Calculated properties

CoSe (Cmcm), (001)-plane biaxial strain: +2% by MACE-MPA-0 (machine-learned potential) => energy relative to the unstrained cell 8.258 meV/atom, mean in-plane stress, positive in tension 4.238 GPa